Calculated properties

Compound	Symmetry	Case	Functional	Remark	Result
CoSi2	#225	substitutional F (F_Si) in the off-centre configuration	GGA-PBEsol	not checked against measurements	E_f − E_f,min for F sites, Co-rich limit bounded by zero native defect formation energy 1.12 eV
a-In–Ga–Zn–O with cation ratio In:Ga:Zn = 1:4:1	-	O atom (neighbours Ga at 1.91 Å (which has 6 O), Zn at 1.99 Å (5 O), In at 2.10 Å (6 O)), sample 4, generated by quenching, no defect introduced, smeared by 1 eV, energy axis anchored to the peak position measured for ZnO	LAK with a full core hole on r²SCAN geometries	not checked against measurements; a learned potential made the glass	O K-edge XANES peak height (absolute cross section, peak 1 of 2) 0.87 Mb; O K-edge XAS peak cross-section (peak 2 of 2) 0.79 Mb